Computed values

According to r2SCAN meta-GGA, monoclinic FLa$_{2}$NSe (space group C2/m) has an avg. on-site spring constant k of La of 167 N/m, an avg. on-site spring constant k of N of 146 N/m, an avg. on-site spring constant k of Se of 72 N/m and an avg. on-site spring constant k of F of 80 N/m. According to r2SCAN meta-GGA, orthorhombic Al$_{2}$Ba$_{3}$N$_{4}$ (space group Pnna) has a high-frequency dielectric constant of 5.95, a phonon contribution to the static permittivity of 22.8, a refractive index n of 2.44, a birefringence δ of 0.058, a reflectance R (hν < E$_{g}$) of 0.175 and a high-frequency polarizability α$_{∞}$ of 23.7 Å³ per formula unit. According to r2SCAN meta-GGA, tetragonal AgCdCuSe$_{4}$Si (space group I$\bar{4}$) (remark: signs depend on the cell's orientation) has a d14 coefficient of 8.0 pC/N, a d15 coefficient of -1.3 pC/N, a d31 coefficient of -0.5 pC/N and a d36 coefficient of 4.8 pC/N. According to HSE06+SOC, electrons in orthorhombic C$_{3}$Sr$_{2}$ (space group Fdd2) has a Seebeck coefficient S at T = 600 K and doping concentration 1e+18 cm⁻³ of -715 uV/K, a Seebeck coefficient S at T = 600 K and doping concentration 1e+19 cm⁻³ of -517 uV/K, a Seebeck coefficient S at T = 600 K and doping concentration 1e+20 cm⁻³ of -319 uV/K and a Seebeck coefficient S at T = 600 K and doping concentration 1e+21 cm⁻³ of -126 uV/K. According to r2SCAN+SOC, holes in SiAsSe3 (space group R-3) has a Seebeck coefficient S at T = 600 K and doping concentration 1e+18 cm⁻³ of 583 uV/K, a Seebeck coefficient S at T = 600 K and doping concentration 1e+19 cm⁻³ of 385 uV/K, a Seebeck coefficient S at T = 600 K and doping concentration 1e+20 cm⁻³ of 191 uV/K and a Seebeck coefficient S at T = 600 K and doping concentration 1e+21 cm⁻³ of 53 uV/K. At the r2SCAN+rVV10 level, BaSrMgSbP (space group Cmc21) (at 300 K) shows a 50% thermal conductivity accumulation frequency of 40 cm-1 and a 90% thermal conductivity accumulation frequency of 125 cm-1. According to r2SCAN and r2SCAN+rVV10, triclinic AgC$_{2}$N$_{2}$H$_{4}$S (space group P$\bar{1}$) has a high-frequency dielectric constant of 3.51, a phonon contribution to the static permittivity of 2.32, a refractive index n of 1.87, a birefringence δ of 0.317, a reflectance R (hν < E$_{g}$) of 0.093 and a high-frequency polarizability α$_{∞}$ of 12.5 Å³ per formula unit. According to HSE06+SOC, electrons in rhombohedral AgCoS$_{2}$ (space group R$\bar{3}$m) has a highest power factor normalised by the relaxation time at 300 K of 19 ×10¹⁰ W/(m K² s), a highest power factor normalised by the relaxation time at 600 K of 71 ×10¹⁰ W/(m K² s) and a highest power factor normalised by the relaxation time at 900 K of 130 ×10¹⁰ W/(m K² s).